* Ru(C2H5)F4* → Ru(C2H4)F4* + H* on Ru(0001): RPBE//rev-vdW-DF2 activation energy (E_a) relative to the adsorbed reactant state 0.96 eV
* cubic ruthenium monoaluminide in Pm-3m, no. 221, substitutional iron impurity at the aluminum site: optB86b-vdW on r2SCAN geometries (remark: not checked against measurements) heat of solution of iron (references: bulk Fe and bulk Al) 1.34 eV